First-principles data

Task: estimate the r2SCAN+rVV10 with the gap of G0W0 from r2SCAN, with independent particles result for Sr4Cu2O7 [P21/c] (gap: G0W0, wavelength: 633, pitch: 285, height: 316).
Answer: film n at 633 nm 3.29 and k (film, λ = 633 nm) 0.00

Task: estimate the r2SCAN with the gap of G0W0 from r2SCAN, with independent particles result for orthorhombic lanthanum dititanate [Cmc21] (gap: G0W0, wavelength: 633, pitch: 285, height: 316).
Answer: film n at 633 nm 2.19 and k (film, λ = 633 nm) 0.00